Y3ReO7 (space group C2221, no. 20) / DFT-r2SCAN / mean on site force constant (Y): 219 N/m / mean on site force constant (Re): 577 N/m / mean on site force constant (O): 197 N/m
Ca5Cu6O12 (space group P2/c) / DFT-r2SCAN (remark: has imaginary modes; may be too low, without LO-TO splitting) / highest phonon frequency: 667 cm-1
olivine magnesium manganese orthosilicate / r2SCAN+U / highest phonon frequency: 1047 cm-1 / highest longitudinal phonon frequency at gamma: 1047 cm-1 / mean phonon frequency: 436 cm-1 / Debye temperature of the mean phonon frequency: 837 K / widest phonon gap: 194 cm-1 / zero point energy: 81.1 meV/atom
La4Cu4O4Se3S (space group P4mm) / DFT-r2SCAN / mean phonon frequency (La): 135 cm-1 / mean phonon frequency (Cu): 91 cm-1 / mean phonon frequency (O): 376 cm-1 / mean phonon frequency (Se): 137 cm-1 / mean phonon frequency (S): 220 cm-1